Computed values

| compound | symmetry | method | result |
|---|---|---|---|
| trigonal CSi3O8 | P3m1 | DFT-r2SCAN | average electron effective mass 0.59 m0 |
| Ge3Si8C3 | Cm | PBE+D3(BJ) | ΔE_f 0.41 eV atom⁻¹ |